{"compound": "Ca4PtCu3", "space_group": "Pmm2", "method": "DFT (r2SCAN)", "calculated band gap [eV]": 0.00}